BeZnSeTe (I$\bar{4}$m2)
functional: PBEsol
volume: 22.2 Å³ per atom

Pb$_{3}$F$_{4}$Br$_{2}$ (P$\bar{3}$m1)
functional: PBEsol
static dielectric constant: 18.2

post-perovskite MgGeO3 (Cmcm), +1% biaxial strain in the (001) plane
functional: rigid-ion Morse (force field)
energy relative to the unstrained cell: 2.360 meV/atom
mean in-plane stress, positive in tension: 3.905 GPa

ZrAgAl (Imma)
functional: EAM (force field)
volume: 18.6 Å³ per atom